| Compound | Case | Method | Remark | Nearest-neighbour Ru–S distance, charge state +2 [Å] | Ru dopant offset from the lattice site at q = +2 [Å] | Nearest-neighbour Ru–S distance, charge state +1 [Å] | Ru dopant offset from the lattice site at q = +1 [Å] | Nearest-neighbour Ru–S distance, charge state 0 [Å] | Ru dopant offset from the lattice site at q = 0 [Å] |
|---|---|---|---|---|---|---|---|---|---|
| stibnite Sb2S3 | Sb-site Ru (RuSb), on the 4c site with 5 S neighbours at a mean 2.70 Å | DD-RSH-CAM | this charge state isn't settled | 2.14 | 0.51 | 2.20 | 0.41 | 2.26 | 0.32 |